compound  symmetry  case  theory  remark  result
tetragonal AlInP2  P-4m2, tetragonal  substitutional Sc on the Al site, best-case growth conditions for incorporation, μ_Sc = -3.39 eV and μ_Al = -1.49 eV with the elemental standard states as zero  r2SCAN with HSE06 band edges  not checked against measurements  formation energy with Fermi level at valence band top (charge 0) 1.31 eV; formation energy with Fermi level at valence band top (charge -1) 3.67 eV; formation energy with Fermi level in mid gap 1.31 eV
4H-silicon carbide  -  defect pair of substitutional B on the C site and substitutional Sc on the Si site, 4H polytype, charge -1, spin 1/2, on the hexagonal site of C and the quasi-cubic site of Si, about Cs symmetry, nucleus: Si with 4 C at 1.86 to 1.89 Å, 4.52 Å from the atom with the most spin, mean of 2 alike  DD-PBE0 on HSE06 geometries  -  net spin on the atom (in its Voronoi cell) 0.012 electrons
antipolar o-HfO2 (001) film (Pbca, freestanding, 6 cation layers thick)  -  indices based on a 10.0 × 5.2 × 5.0 Å unit cell, no adsorbates, 2 Gd_Hf + 1 V_O per 52 Å² cell, dopants at the slab center  r2SCAN on r2SCAN+rVV10 geometries  not checked against measurements; includes a rearrangement of a face  solution energy (taking up bixbyite Gd2O3 and giving off monoclinic HfO2) 0.408 eV per Gd; magnitude of the change on doping in the vacuum-level step 1.14 eV
gaseous Cr(CO)4(PH3)  -  name: tetracarbonyl(phosphine)chromium  binary-encounter-Bethe (BEB) theory on G0W0 levels//ωB97X-D3(BJ)  not checked against measurements  total electron-impact ionization cross section at 50 eV 19.6 Å²; total electron-impact ionization cross section at 70 eV 21.4 Å²; total electron-impact ionization cross section at 100 eV 21.5 Å²; total electron-impact ionization cross section at 200 eV 18.1 Å²; total electron-impact ionization cross section at 500 eV 11.1 Å²; total electron-impact ionization cross section at 1000 eV 6.89 Å²
CHCCH(ads) → CHCC(ads) + H(ads) on RuAl(110) with mixed Al/Ru termination  -  -  optB88-vdW//rev-vdW-DF2  not checked against measurements  reaction energy (each species adsorbed separately) -0.26 eV
a Ge dangling bond (backed by two Si and one Ge) near the interface of SiO2 on relaxed Si0.5Ge0.5(001)  -  0.5 Å into the Si0.5Ge0.5 from interface 2, total charge -1, reaction: Ge-H + H in a bond of the channel → bare Ge + H2  HISS  one path at one site in one model; the bonds that change differ from those named; may include a change elsewhere in the stack; the same calculation in HSE06 missed its lab check  forward barrier 1.25 eV; reverse barrier 1.58 eV; reaction energy (final less initial state) -0.33 eV
amorphous SiO2 with a surface OH density of 4.1 nm⁻²  -  C atom (in a molecule with no bond to the surface; bonded to H, 2 C and Ru; C-C 1.43 to 1.52 Å, C-Ru 2.18 Å; one of 4 alike) of intact adsorbed (benzene)(1,3-cyclohexadiene)ruthenium, surface coverage 0.69 nm⁻²  PBEsol ΔSCF on r2SCAN+rVV10 geometries  not checked against measurements; one small patch, and a learned potential made the glass; the surface is metastable, as it has a lower form  core-level C 1s binding-energy shift (relative to C bonded to H, 2 C and Ru in gaseous Ru(C6H6)(chd), a mean over 4 such atoms) -0.14 eV
O-vacancy defect near the interface between Al2SiO5 and GaN(0001)  -  5.0 Angstrom into the amorphous Al2SiO5 layer from interface 1, the Ga-face (0001) GaN/Al2SiO5 interface, site bonded to 2 Al, 1 Si  HSE06  one site in one model; one charge is only metastable; not converged with the cell's size; a lower structure may be missing; this method missed its lab check; includes rebonding  vertical level above valence band of GaN (charge +1 to +2) 0.35 eV; relaxation energy after the vertical transition (charge +1 to +2) 3.02 eV; mass-weighted displacement ΔQ between the charge states (+2/+1) 9.8 amu^½ Å